According to HSE, Mo_Al in ordered Ga₀.₁₂₅Al₀.₈₇₅N in #8 (an ordered alloy, on the 4b site with 4 N neighbours at a mean 1.89 Å) has a minimum Mo–N interatomic distance in charge state 0 of 2.04 Å, a distance of the Mo atom from the lattice site, charge 0 of 0.11 Å, a minimum Mo–N interatomic distance in charge state -1 of 2.09 Å, a distance of the Mo atom from the lattice site, charge -1 of 0.13 Å, a minimum Mo–N interatomic distance in charge state -2 of 2.16 Å and a distance of the Mo atom from the lattice site, charge -2 of 0.20 Å.

According to r²SCAN, interstitial Mo in wurtzite AlN in P63mc (remark: the guest may have taken a host atom's site) has a minimum Mo–N interatomic distance in charge state +5 of 1.81 Å and a minimum Mo–N interatomic distance in charge state +4 of 1.91 Å.

At the r²SCAN level, Mo on B's site in Al7BN8 in Cm (an ordered alloy) (remark: this charge state isn't settled) shows a minimum Mo–N interatomic distance in charge state 0 of 2.09 Å and a distance of the Mo atom from the lattice site, charge 0 of 0.28 Å.

According to DD-RSH-CAM, interstitial Mo in wurtzite InN in P63mc (remark: the guest may have taken a host atom's site; this charge state isn't settled) has a minimum Mo–N interatomic distance in charge state +6 of 1.83 Å.

At the r²SCAN level, Moᵢ in ordered Sc₀.₁₂₅Al₀.₈₇₅N in #8 (an ordered alloy) (remark: this charge state isn't settled) shows a minimum Mo–N interatomic distance in charge state +4 of 1.81 Å.

According to DD-RSH-CAM, Mo on Y's site in YAl3N4 in Cm (an ordered alloy) has a minimum Mo–N interatomic distance in charge state +3 of 1.82 Å, a distance of the Mo atom from the lattice site, charge +3 of 0.04 Å, a minimum Mo–N interatomic distance in charge state +2 of 1.86 Å, a distance of the Mo atom from the lattice site, charge +2 of 0.02 Å, a minimum Mo–N interatomic distance in charge state +1 of 1.96 Å and a distance of the Mo atom from the lattice site, charge +1 of 0.10 Å.